Calculated properties

melt-quenched amorphous InGaZnO4 (quench rate 270 K/ps), O atom (bonded to 1 In and 3 Zn; 2.73 Å from the defect) at an O vacancy holding one H (charge +1; as H on metal; the missing O was bonded to 1 In and 3 Zn; nearest metals Zn at 1.9 Å, Zn at 1.9 Å, Zn at 2.3 Å, In at 2.4 Å and Ga at 3.6 Å) by r²SCAN (remark: not checked against measurements; a learned potential made the glass; without the cell's charged background, about 0.2 eV higher per unit of positive charge; with the core hole its sign may differ) -> initial-state ΔBE(O 1s) vs. the O mean in the defect-free film 0.74 eV, initial-state O 1s core-level shift (CLS) from the same atom's binding energy in the pristine structure 0.51 eV
model 2 of the a-SiO2/a-InGaZnO4 interface with a nearby oxygen vacancy, 5.3 Å into the amorphous SiO2 from interface 2, total charge 0, reaction: Si-Si + H2 → Si-H + H-Si by r²SCAN + harmonic transition-state theory (remark: one path at one site in one model; may include a change elsewhere in the stack; only H's modes are counted; no tunnelling; not checked against measurements) -> hydrogen/deuterium rate ratio of the forward reaction at 125 °C 1.7, hydrogen/deuterium rate ratio of the forward reaction at 400 °C 1.9, deuterium kinetic isotope effect (kH/kD) for the backward reaction at 125 °C 2.8, deuterium kinetic isotope effect (kH/kD) for the backward reaction at 400 °C 2.0
ZrO2(-111) (monoclinic, clean surface), surface Zr atom (bonded to H and 6 O; 0.8 Å below the adsorbate-free surface's top heavy atom) beside reacted SiH4 (split into SiH3 (on O) and H (on Zr)), θ = 0.75 nm⁻² by HSE06 ΔSCF on r²SCAN+rVV10 geometries (remark: its lab check passed, but had no case like this; its calibration, in a metal, may not carry over; other products may be lower; less sure for a transition metal in a compound) -> Zr 3d5/2 core-electron binding energy (CEBE) from the adsorbate-free substrate's vacuum level on a scale anchored to one measured line 186.15 eV
an N dangling bond (backed by two Si) near the interface of Si3N4 on Si(001), 3.3 Å into the amorphous Si3N4 from interface 1, total charge 0, reaction: N• + H2 → N-H + H by HISS (remark: one path at one site in one model; the bonds that change differ from those named; an end point may not be fully relaxed; more than one step, with one saddle converged; not checked against measurements) -> relative energy of the transition state (zero: separated neutral dangling bond and H2 gas molecule) 0.62 eV
Ta2Se3 (space group P21/m), r2SCAN structure, axes b < a < c by HSE06 + Boltzmann transport with a constant mean free path (remark: the same calculation in r2SCAN missed its lab check; so anisotropic that a polycrystal's value can lie far from the mean) -> single-band carrier concentration at 295 K from the absolute value of the mean RH 0.867 ×10²² cm⁻³, μH(295 K) per nm of mean free path 1.71 cm² V⁻¹ s⁻¹
gas-phase reaction MoOCl3 → MoCl3 + O by PBE0-D3(BJ) (remark: not checked against measurements) -> ΔHr(T = 298 K) 567.3 kJ/mol, ΔS at 298 K and 1 bar 131 J/(mol K)
amorphous Si3N4 with 4.3 NH2 and 4.3 NH per 100 Å² of surface, reaction Ru(tmm)(CO)3 → Ru(tmm)(CO)2* + CO (Ru(tmm)(CO)3 = tricarbonyl(trimethylenemethane)ruthenium) at a full inhibitor layer of benzenethiol (bound by PhSH + NH2* → C6H5S* + NH3; 3.4 per nm²), less one molecule per cell,, 1.16 nm² supercell by r²SCAN+rVV10 (remark: not checked against measurements; its edge-sharing tetrahedra may be unusually reactive; one patch of a glass that a learned potential made; the slab has a lower form) -> reaction energy from the separated reactants to the adsorbed products 1.00 eV, ΔE_rxn (separated reactants → separated products) 1.17 eV
amorphous HfO2 with 6.7 OH per nm², reaction Hf(MeCp)2Me(OMe) → Hf(MeCp)2(OMe)* + Me* (Hf(MeCp)2Me(OMe) = methoxo(methyl)bis(methylcyclopentadienyl)hafnium), 1.19 nm² cell by HSE06-D3(BJ)//r²SCAN+rVV10 (remark: not checked against measurements; one patch of a glass that a learned potential made; other bonds change too) -> reaction energy from the separated reactants to the adsorbed products -1.23 eV
c-C(CF3)CHC(CF3)OSiO/Rh(111) by rev-vdW-DF2 -> longest O–Si bond in the adsorbed species 1.75 Å
interstitial H atom in the vicinity of the a-Al2O3/a-InGaZnO4 interface, site in a-InGaZnO4 at 0.5 Å from interface no. 1, bound to 1 O in the +1 state and to 1 Ga plus 1 Zn in the -1 state by HSE06 (remark: one site in one model; this method missed its lab check) -> isotropic hyperfine coupling constant A_iso of the 1H nucleus with the most spin density, charge state 0 1367.5 MHz
gas-phase reaction Ir(MeCp)(CO)2 → Ir(CO)2 + MeCp by PBE0-D3(BJ) (remark: not checked against measurements; spin-orbit coupling is treated only roughly) -> bond dissociation enthalpy (BDE) at 298 K 386.8 kJ/mol, reaction entropy change at 298 K, 1 bar 186 J/(mol K)
two-atom system of uncharged He and Ar in free space, energetically most favorable electronic state identified by scalar-relativistic r²SCAN -> ε_HOMO(R = 1.2 Å) -4.97 eV, ε_HOMO(R = 1.3 Å) -6.07 eV, ε_HOMO(R = 1.4 Å) -7.06 eV, ε_HOMO(R = 1.5 Å) -7.90 eV, ε_HOMO(R = 1.6 Å) -8.59 eV, ε_HOMO(R = 1.8 Å) -9.54 eV
c-Si, substitutional iodine impurity (ISi), q = +1, n_def = 1 × 10²⁰ cm⁻³, no scattering by free carriers by HSE06 (partly with r²SCAN force constants) + T-matrix and Boltzmann transport (remark: the same calculation in r2SCAN missed its lab check on dopants that give free carriers; rough, as its electronic state depends on the k-points) -> lattice thermal conductivity at room temperature with a boundary scattering length of 20 nm 12.7 W/(m K), lattice thermal conductivity at room temperature with a boundary scattering length of 100 nm 22.3 W/(m K), lattice thermal conductivity at room temperature with a boundary scattering length of 1000 nm 30.8 W/(m K)
conversion of aqueous [Pd(H2O)4]²⁺ to [Pd(NO3)(H2O)3]⁺ by uptake of NO3⁻ and loss of H2O, ligand, in any protonation state: nitrate by r²SCAN-D4/SMD//B3LYP-D4 with 12 explicit outer waters (remark: the same calculation in ωB97M-V/SMD missed its lab check; the method's mean absolute error on like measurements is 1.9 log units; a structure keeps a stray imaginary mode) -> common logarithm of the equilibrium binding constant at 25 °C 2.3
In-Ga-Zn oxide (amorphous, 3:2:1 metal atomic ratio), Ga atom (bonded to 5 O at 1.88 to 2.04 Å), sample 2, generated by quenching, no defect introduced by LAK on r²SCAN geometries (remark: such values missed their lab check; a learned potential made the glass) -> ⁷¹Ga C_Q -7.4 MHz
gas-phase dissociative electron attachment e⁻ + InMe(NMe3) → InMe⁻ + NMe3 by PBE0-D3(BJ)//ωB97X-D3(BJ) (remark: not checked against measurements) -> thermodynamic energy threshold E_thr at 0 K 0.25 eV